Relaxed structures from a DFT study of an ordered monolayer of the carboxylic acid C12H22O2 (R-COOH → RCOO* + ½ H2, R = undec-10-enyl) on bare Pt(111)

They can include metastable forms, forms that only their symmetry keeps from distorting, and reference structures, such as a clean host or a free molecule. Many lattices were held, and may come from another functional. Learned potentials proposed many of the starting structures, and made any amorphous part.

A slab (12 C, 21 H, 2 O and 12 Pt atoms), relaxed in rev-vdW-DF2 with the first 6 atoms held:
47
Lattice="-4.1634 2.4037 0 0 -4.8075 0 0 0 42" pbc="T T F"
Pt 0 -3.205 1
Pt -1.388 -0.801 1
Pt -2.776 1.603 1
Pt -2.776 -1.603 3.266
Pt 0 -1.603 3.266
Pt -1.388 0.801 3.266
Pt -2.797 0.01 5.517
Pt -4.159 -2.388 5.566
Pt -1.404 -2.423 5.564
Pt -1.436 -0.788 7.775
Pt -0.048 -3.185 7.875
Pt -2.829 1.608 7.89
O -4.025 -0.631 9.972
O -2.877 1.355 10.002
C -3.357 0.298 10.536
H -2.032 -0.366 12.014
C -3.04 0.095 12.005
H -4.163 -1.728 12.175
H -2.931 1.082 12.483
H -0.849 -2.713 12.795
C -4.021 -0.8 12.755
H -2.55 -1.621 14.109
C -3.542 -1.129 14.168
H -0.514 -0.554 14.362
H -3.378 -0.195 14.739
C -0.336 -4.435 14.941
H -1.322 -3.937 15.023
H -3.009 -2.893 16.25
C -3.994 -2.393 16.336
H -0.97 -1.817 16.549
H -3.81 -1.466 16.912
C -0.782 -0.888 17.122
H -1.765 -0.386 17.213
H -3.454 0.639 18.423
C -0.262 -1.241 18.514
H -1.431 -3.045 18.793
H -0.048 -0.31 19.072
C -1.224 -2.1 19.33
H -2.197 -1.58 19.415
H -3.91 -0.568 20.644
C -0.696 -2.407 20.739
H -1.905 0.605 21.194
H -0.448 -1.462 21.253
C -1.66 -3.199 21.567
C -2.242 -2.761 22.687
H -2.024 -1.767 23.09
H -2.952 1.432 23.245

A slab (12 C, 21 H, 2 O and 12 Pt atoms), relaxed in rev-vdW-DF2 with the first 6 atoms held:
47
Lattice="-4.1634 2.4037 0 0 -4.8075 0 0 0 42" pbc="T T F"
Pt 0 -3.205 1
Pt -1.388 -0.801 1
Pt -2.776 1.603 1
Pt -2.776 -1.603 3.266
Pt 0 -1.603 3.266
Pt -1.388 0.801 3.266
Pt -1.384 -2.364 5.526
Pt -4.134 -2.353 5.562
Pt -2.802 0.049 5.565
Pt -1.379 -0.643 7.781
Pt -2.769 -3.023 7.879
Pt -4.151 -0.618 7.895
O -2.533 -3.146 9.973
O -0.241 -3.139 10.002
C -1.396 -3.244 10.539
C -1.412 -3.585 12.017
H -1.312 0.119 12.056
H -3.551 1.301 12.186
H -0.5 -3.176 12.481
C -2.674 -3.157 12.757
H -2.738 -2.052 12.768
H -2.659 0.001 14.153
C -2.724 1.107 14.183
H -0.711 -1.212 14.359
H -1.834 -3.363 14.749
C -3.987 1.51 14.939
H -4.044 -2.192 14.995
H -4.018 -0.181 16.286
C -4.066 0.924 16.347
H -2.055 -1.381 16.534
H -3.173 1.231 16.925
C -1.16 -1.077 17.111
H -1.207 0.028 17.18
H -1.212 -2.779 18.451
C -1.23 -1.673 18.516
H -3.378 -1.525 18.769
H -0.319 -1.392 19.078
C -2.457 -1.232 19.309
H -2.475 -0.127 19.365
H -2.522 -2.913 20.667
C -2.484 -1.807 20.733
H -0.479 -4.003 21.169
H -1.54 -1.554 21.247
C -3.647 -1.322 21.541
C -3.551 -0.571 22.642
H -2.576 -0.275 23.042
H -0.269 -2.632 23.187

A slab (12 C, 21 H, 2 O and 12 Pt atoms), relaxed in rev-vdW-DF2 with the first 6 atoms held:
47
Lattice="-4.1634 2.4037 0 0 -4.8075 0 0 0 42" pbc="T T F"
Pt 0 -3.205 1
Pt -1.388 -0.801 1
Pt -2.776 1.603 1
Pt -2.776 -1.603 3.266
Pt 0 -1.603 3.266
Pt -1.388 0.801 3.266
Pt -1.385 -2.415 5.522
Pt -2.774 -0.04 5.561
Pt -0.023 0.007 5.566
Pt -2.813 1.555 7.774
Pt -0.053 -3.263 7.893
Pt -1.442 -0.86 7.872
O -0.113 -2.988 10.013
O -1.275 -1.01 9.96
C -0.648 -1.96 10.543
C -0.547 -1.81 12.048
H -2.557 0.463 12.07
H -0.683 -0.739 12.262
H -1.415 -2.332 12.494
H -3.362 -1.01 12.604
C -3.409 0.092 12.668
C -3.292 0.564 14.118
H -3.359 1.669 14.138
H -1.135 0.48 14.252
H -0.002 -2.2 14.696
C -2.013 0.143 14.835
H -1.949 -0.961 14.87
H -1.985 -2.994 16.207
C -1.924 0.708 16.253
H -3.932 -1.781 16.433
H -2.81 0.385 16.832
C -0.66 0.309 17.008
H -0.606 -0.796 17.071
H -0.623 -2.8 18.349
C -0.598 -3.906 18.415
H -2.613 -1.632 18.679
H -1.51 0.615 18.974
C -3.534 -1.931 19.215
H -3.505 1.772 19.275
C -3.522 -1.351 20.637
H -3.491 -0.245 20.568
H -0.304 -4.013 21.146
H -1.365 -1.546 21.088
C -2.361 -1.827 21.455
C -2.461 -2.575 22.557
H -3.437 1.93 22.953
H -1.58 -2.91 23.109

A slab (24 C, 42 H, 4 O and 28 Pt atoms), relaxed in rev-vdW-DF2 with the first 14 atoms held:
98
Lattice="-9.7146 -2.4037 0 0 -4.8075 0 0 0 42" pbc="T T F"
Pt -6.939 -5.609 1
Pt -4.163 -5.609 1
Pt -8.327 -3.205 1
Pt -5.551 -3.205 1
Pt -2.776 -3.205 1
Pt 0 -3.205 1
Pt -1.388 -0.801 1
Pt -8.327 -6.41 3.266
Pt -6.939 -4.006 3.266
Pt -4.163 -4.006 3.266
Pt -1.388 -4.006 3.266
Pt -5.551 -1.603 3.266
Pt -2.776 -1.603 3.266
Pt 0 -1.603 3.266
Pt -5.589 -4.816 5.52
Pt -2.802 -4.811 5.519
Pt -4.161 -2.426 5.542
Pt -1.403 -2.432 5.526
Pt -8.367 -4.816 5.583
Pt -6.971 -2.38 5.573
Pt -0.001 -0.019 5.586
Pt -4.244 -5.633 7.812
Pt -5.6 -3.224 7.793
Pt -1.499 -0.849 7.776
Pt -6.987 -5.64 7.895
Pt -8.418 -3.235 7.889
Pt -2.884 -3.236 7.888
Pt -0.118 -3.244 7.895
O -6.905 -5.259 9.989
O -2.666 -3.387 10.009
O -8.153 -3.333 9.957
O -0.374 -3.335 10.011
C -7.41 -4.212 10.516
C -1.518 -3.442 10.566
H -5.973 -2.121 11.402
H -4.928 -3.505 11.768
C -7.065 -3.918 11.954
C -1.524 -3.668 12.07
C -5.849 -2.981 12.083
H -1.499 -4.764 12.233
H -7.937 -3.42 12.403
H -0.28 -1.947 12.375
H -9.129 -5.879 12.483
H -6.884 -4.862 12.49
H -2.495 -3.317 12.453
C -0.356 -2.976 12.772
H -4.643 -5.477 13.16
C -5.751 -2.501 13.533
H -3.635 -2.033 13.649
H -6.707 -2.006 13.803
C -4.605 -1.539 13.844
H -5.679 -3.376 14.209
H -8.995 -3.515 14.338
C -0.475 -2.9 14.297
H -1.445 -2.439 14.567
H -8.086 -4.982 14.697
H -0.487 -3.915 14.74
C -9.05 -4.473 14.892
H -3.511 -4.052 15.057
C -4.656 -5.878 15.299
H -5.626 -5.373 15.481
H -2.548 -0.64 15.551
C -3.521 -4.944 15.714
H -4.657 -1.956 15.965
H -7.99 -2.334 16.191
C -9.153 -4.147 16.38
H -7.042 -3.756 16.63
H -0.404 -1.241 16.583
C -8.004 -3.242 16.828
H -9.16 -5.074 16.984
H -2.466 -2.691 16.994
C -3.633 -4.506 17.174
H -4.603 -3.991 17.324
H -1.528 -4.1 17.495
C -2.501 -3.591 17.637
H -3.672 -5.402 17.825
H -6.862 -5.837 18.049
C -8.053 -2.823 18.296
H -5.925 -2.466 18.467
H -8.999 -2.285 18.503
C -6.871 -1.935 18.686
H -8.07 -3.724 18.938
H -1.419 -1.331 18.959
C -2.647 -3.164 19.105
H -3.625 -2.656 19.228
C -1.564 -2.237 19.564
H -2.675 -4.058 19.755
H -5.632 -4.511 19.961
C -6.883 -6.326 20.164
H -7.83 -5.789 20.364
C -5.717 -5.453 20.521
C -0.784 -2.429 20.632
H -6.886 -2.417 20.807
H -0.02 -1.704 20.922
H -0.893 -3.316 21.265
C -4.785 -5.752 21.429
H -3.947 -5.084 21.638
H -4.828 -1.876 22.003

A slab (24 C, 42 H, 4 O and 28 Pt atoms), relaxed in rev-vdW-DF2 with the first 14 atoms held:
98
Lattice="-5.5512 -4.8075 0 1.3878 -7.2112 0 0 0 42" pbc="T T F"
Pt -4.163 -10.416 1
Pt -2.776 -8.012 1
Pt 0 -8.012 1
Pt -4.163 -5.609 1
Pt -1.388 -5.609 1
Pt -2.776 -3.205 1
Pt 0 -3.205 1
Pt -4.163 -8.814 3.266
Pt -1.388 -8.814 3.266
Pt -2.776 -6.41 3.266
Pt 0 -6.41 3.266
Pt -4.163 -4.006 3.266
Pt -1.388 -4.006 3.266
Pt 0 -1.603 3.266
Pt -4.175 -7.205 5.539
Pt -1.386 -7.203 5.526
Pt 1.38 -7.188 5.548
Pt -2.769 -4.778 5.51
Pt -2.77 -9.623 5.631
Pt 0.019 -4.784 5.551
Pt -1.395 -2.361 5.564
Pt -2.775 -7.922 7.848
Pt -4.141 -5.56 7.797
Pt -1.409 -5.575 7.779
Pt 0.008 -3.149 7.827
Pt -4.149 -10.358 7.923
Pt -0.005 -7.922 7.902
Pt -2.792 -3.149 7.905
O -0.214 -3.211 9.876
O -4.257 -10.534 10.032
O -2.502 -3.283 9.998
O 0.122 -7.689 10.07
C -1.329 -3.242 10.495
C 0.722 -6.705 10.619
H -4.662 -8.575 12.005
H -4.963 -6.856 11.951
C -1.2 -3.24 12
C 0.743 -6.664 12.147
H -3.045 -10.23 12.311
H -4.101 -4.744 12.4
H -1.574 -4.21 12.377
C 0.24 -2.982 12.427
H -1.897 -2.478 12.388
H 0.345 -7.618 12.524
H 0.029 -5.876 12.453
C -3.421 -11.176 12.739
H -3.308 -6.524 13.726
H -3.026 -8.26 13.828
C 0.446 -2.892 13.93
C -3.418 -11.109 14.275
C -3.637 -7.441 14.253
H 0.109 -3.824 14.425
H -2.994 -2.723 14.415
H -0.182 -2.086 14.357
H -2.73 -4.461 14.516
H -4.103 -10.307 14.61
H -5.215 -4.836 14.694
C -3.407 -3.652 14.854
H -1.505 -6.189 15.495
H -1.277 -7.933 15.639
C -3.343 -7.304 15.739
C -1.863 -7.085 16.04
H -3.933 -6.466 16.156
H -3.699 -8.208 16.271
C -3.325 -3.546 16.382
H -1.481 -2.42 16.368
H -1.256 -4.16 16.488
H -2.576 -9.925 16.731
H -3.739 -4.46 16.848
C -1.885 -3.327 16.858
H 0.271 -5.829 17.305
H 0.488 -7.566 17.521
C -1.584 -6.922 17.529
C -0.111 -6.705 17.866
H -2.172 -6.067 17.913
H -1.964 -7.807 18.074
H 0.152 -2.067 18.193
H 0.394 -3.807 18.288
C -1.681 -3.194 18.37
C -0.204 -2.979 18.71
H -2.279 -2.349 18.764
H -2.064 -4.096 18.884
H -3.554 -10.181 19.062
C 0.11 -6.483 19.367
C -4.038 -10.908 19.728
H -0.575 -5.674 19.689
H -3.639 -6.438 19.808
H -0.2 -7.379 19.933
C 0.113 -2.836 20.204
C -4.004 -7.259 20.436
H -0.545 -2.049 20.622
C -4.752 -4.13 20.796
H -0.124 -3.764 20.753
H -3.74 -3.778 21.012
C -3.174 -7.813 21.323
H -2.146 -7.458 21.435
H -5.182 -4.843 21.504
H -3.491 -8.634 21.971

A slab (24 C, 42 H, 4 O and 28 Pt atoms), relaxed in rev-vdW-DF2 with the first 14 atoms held:
98
Lattice="-9.7146 -2.4037 0 0 -4.8075 0 0 0 42" pbc="T T F"
Pt -6.939 -5.609 1
Pt -4.163 -5.609 1
Pt -8.327 -3.205 1
Pt -5.551 -3.205 1
Pt -2.776 -3.205 1
Pt 0 -3.205 1
Pt -1.388 -0.801 1
Pt -8.327 -6.41 3.266
Pt -6.939 -4.006 3.266
Pt -4.163 -4.006 3.266
Pt -1.388 -4.006 3.266
Pt -5.551 -1.603 3.266
Pt -2.776 -1.603 3.266
Pt 0 -1.603 3.266
Pt -8.362 -4.794 5.523
Pt -5.565 -4.788 5.511
Pt -6.931 -2.398 5.533
Pt -4.166 -2.408 5.523
Pt -2.755 -4.805 5.589
Pt -0.025 -4.769 5.575
Pt -1.421 -2.391 5.597
Pt -6.988 -5.558 7.804
Pt -4.235 -5.584 7.766
Pt -8.346 -3.158 7.797
Pt -2.851 -3.158 7.896
Pt -0.016 -3.165 7.897
Pt -5.632 -3.147 7.856
Pt -1.436 -0.76 7.935
O -9.671 -5.303 9.984
O -5.454 -3.412 9.958
O -3.164 -3.395 9.995
O -1.161 -0.944 10.041
C -4.317 -3.694 10.466
C -0.485 -1.892 10.568
H -6.148 -5.62 11.329
H -3.613 -5.349 11.532
C -4.322 -4.523 11.732
C -0.303 -1.865 12.075
C -5.683 -5.063 12.163
H -1.473 -3.667 12.207
H -9.026 -4.697 12.297
H -6.365 -4.224 12.394
H -0.327 -0.82 12.425
H -3.862 -3.931 12.54
H -2.373 -2.198 12.596
C -1.401 -2.705 12.744
H -4.888 -2.027 13.105
H -7.415 -2.208 13.206
C -5.521 -5.97 13.383
C -6.829 -6.483 13.982
H -4.96 -5.431 14.171
H -2.371 -4.764 14.215
C -1.18 -2.964 14.235
H -7.449 -5.623 14.302
H -0.204 -3.466 14.381
H -3.265 -3.314 14.691
C -2.295 -3.836 14.817
H -5.995 -3.476 14.84
H -1.122 -2.006 14.789
H -8.501 -3.605 15.15
C -6.582 -2.599 15.176
C -7.85 -3.081 15.878
H -5.941 -2.074 15.912
H -3.323 -1.213 16.132
H -8.429 -2.205 16.23
C -2.134 -4.221 16.287
H -1.17 -4.747 16.43
H -4.241 -4.586 16.606
H -6.976 -4.879 16.707
C -3.279 -5.114 16.769
H -2.086 -3.309 16.912
H -9.46 -5.031 17.08
C -7.555 -4.003 17.062
C -8.808 -4.487 17.79
H -6.898 -3.474 17.779
H -4.388 -2.516 18.031
H -9.393 -3.618 18.142
C -3.185 -5.536 18.235
H -2.237 -1.274 18.411
H -5.312 -5.878 18.458
H -7.866 -6.239 18.638
C -4.363 -1.604 18.661
H -3.144 -4.635 18.878
C -8.489 -5.392 18.99
H -0.668 -4.128 19.029
H -7.874 -4.838 19.721
C 0 -3.527 19.661
H -5.535 -3.856 19.982
C -4.326 -2.011 20.141
H -3.369 -2.534 20.338
C -5.48 -2.893 20.51
H -4.329 -1.107 20.777
C -0.334 -3.328 20.939
H -1.243 -3.757 21.368
C -6.44 -2.578 21.384
H -9.421 -5.135 21.607
H -7.277 -3.248 21.591
H -6.425 -1.627 21.926

A slab (12 C, 21 H, 2 O and 16 Pt atoms), relaxed in rev-vdW-DF2 with the first 8 atoms held:
51
Lattice="-5.5512 0 0 0 -4.8075 0 0 0 42" pbc="T T F"
Pt -2.776 -3.205 1
Pt 0 -3.205 1
Pt -4.163 -0.801 1
Pt -1.388 -0.801 1
Pt -4.163 -4.006 3.266
Pt -1.388 -4.006 3.266
Pt -2.776 -1.603 3.266
Pt 0 -1.603 3.266
Pt -2.792 -4.803 5.533
Pt -0.009 -4.805 5.535
Pt -1.397 -2.413 5.528
Pt -4.168 -2.429 5.613
Pt -1.424 -0.782 7.776
Pt -4.196 -0.745 7.832
Pt -2.821 -3.154 7.922
Pt -0.035 -3.153 7.895
O -2.542 -3.396 10.024
O -0.253 -3.328 9.984
C -1.382 -3.57 10.531
H -5.131 -0.554 11.481
C -1.335 -4.183 11.92
H -2.095 -0.179 11.922
C -5.508 -4.725 12.303
H -4.79 -3.89 12.388
H -1.694 -3.43 12.646
H -3.736 -1.828 13.167
H -0.689 -1.577 13.483
C -5.543 -0.725 13.599
C -4.167 -1.251 14.01
H -3.484 -0.396 14.178
H -0.407 -0.108 14.42
H -2.366 -3.208 14.862
H -4.866 -2.994 15.088
C -4.199 -2.128 15.263
C -2.819 -2.627 15.69
H -2.149 -1.76 15.851
H -4.654 -1.561 16.1
H -1.025 -4.612 16.608
H -3.512 -4.354 16.803
C -2.846 -3.483 16.956
C -1.461 -3.962 17.391
H -0.783 -3.091 17.477
H -3.302 -2.892 17.776
C -1.473 -4.714 18.728
H -2.113 -0.807 18.663
H -4.878 -4.321 19.072
C -0.098 -0.283 19.2
H -1.947 -4.058 19.487
C -5.312 -1.445 19.766
H -0.497 -2.237 19.93
H -4.294 -1.639 20.112

A slab (12 C, 21 H, 2 O and 16 Pt atoms), relaxed in rev-vdW-DF2 with the first 8 atoms held:
51
Lattice="2.7756 4.8075 0 -2.7756 4.8075 0 0 0 42" pbc="T T F"
Pt 0 1.603 1
Pt -1.388 4.006 1
Pt 1.388 4.006 1
Pt 0 6.41 1
Pt 0 3.205 3.266
Pt -1.388 5.609 3.266
Pt 1.388 5.609 3.266
Pt 0 8.012 3.266
Pt -1.384 2.465 5.531
Pt 1.385 2.465 5.533
Pt 0.002 4.863 5.543
Pt 0 0.033 5.61
Pt 0.001 1.79 7.813
Pt 0.002 6.6 7.814
Pt -1.395 4.21 7.91
Pt 1.398 4.207 7.926
O -1.15 3.999 10.004
O 1.14 3.974 10.033
C -0.015 3.776 10.544
H 0.789 7.085 11.628
H 0.587 2.229 11.825
C -0.033 3.141 11.923
C -1.427 2.782 12.436
H 0.513 3.799 12.623
H -1.996 3.704 12.66
H 1.955 5.759 13.406
H -0.579 5.865 13.381
C 1.403 6.685 13.666
C 0.019 6.313 14.198
H -0.786 2.361 14.471
H -0.521 7.236 14.493
H 0.595 4.424 15.084
H -1.93 4.547 15.11
C 0.062 5.349 15.384
C -1.32 4.984 15.925
H 0.67 5.792 16.196
H -1.849 5.91 16.229
H -0.755 3.085 16.796
H -0.494 8.016 16.839
C -1.276 4.014 17.105
C 0.115 8.467 17.646
H -0.662 4.444 17.92
H 2.359 4.583 17.947
H 0.727 6.602 18.547
H 0.931 1.813 18.587
C 0.164 7.51 18.847
C -1.199 7.112 19.328
H 0.734 7.977 19.67
C 1.099 2.521 20.556
H 0.091 2.213 20.842
H 1.704 3.012 21.324

A slab (12 C, 21 H, 2 O and 16 Pt atoms), relaxed in rev-vdW-DF2 with the first 8 atoms held:
51
Lattice="-5.5512 0 0 0 -4.8075 0 0 0 42" pbc="T T F"
Pt -2.776 -3.205 1
Pt 0 -3.205 1
Pt -4.163 -0.801 1
Pt -1.388 -0.801 1
Pt -4.163 -4.006 3.266
Pt -1.388 -4.006 3.266
Pt -2.776 -1.603 3.266
Pt 0 -1.603 3.266
Pt -4.164 -2.423 5.541
Pt -1.404 -2.437 5.525
Pt -5.543 -0.048 5.544
Pt -2.794 -0.003 5.595
Pt -0.037 -3.277 7.801
Pt -1.39 -0.87 7.818
Pt -2.785 -3.28 7.897
Pt -4.196 -0.876 7.91
O -2.878 -3.047 9.991
O -4.151 -1.134 10.026
C -3.569 -2.136 10.564
H -5.176 -3.923 11.564
C -3.77 -2.334 12.048
H -0.389 -2.427 12.132
C -5.083 -3.104 12.302
H -2.918 -2.92 12.425
H -3.788 -1.356 12.556
H -1.209 -0.222 13.273
C -5.119 -3.686 13.716
H -4.309 -4.434 13.813
C -0.902 -4.336 14.082
H -1.685 -3.555 14.131
H -4.885 -2.895 14.455
H -2.609 -1.496 15.02
H -0.12 -1.1 15.346
C -0.861 -0.281 15.412
C -2.216 -0.852 15.832
H -2.943 -0.024 15.941
H -0.49 -4.41 16.206
H -3.933 -2.851 16.775
H -1.45 -2.494 17.02
C -2.162 -1.654 17.132
C -3.524 -2.193 17.568
H -4.241 -1.357 17.67
H -1.746 -1.019 17.94
H -5.246 -4.255 18.642
H -2.738 -3.794 18.782
C -3.464 -2.965 18.894
C -4.793 -3.515 19.317
H -3.067 -2.303 19.685
C -5.45 -3.162 20.425
H -0.87 -3.591 20.679
H -5.035 -2.426 21.121
